Simulation summary

r2SCAN+rVV10 gives a surface O atom (bonded to 2 H and Zn; donating 2 H bonds to O; 0.6 Å above the adsorbate-free surface's top heavy atom) beside reacted iPrOH (split into C3H7O (on Zn) and H (on O)) on hydroxyl-terminated wurtzite ZnO(0001) with bridging OH at a surface density of 5.6 nm⁻² (0.92 nm⁻² coverage) (remark: the slab has an unscreened polarization field; other products may be lower) an O-H bond length (min) of 0.99 Å, a longest O-H bond distance of 1.03 Å, a r(O-Zn) of 2.03 Å and a closest H···O contact among donated hydrogen bonds of 1.53 Å.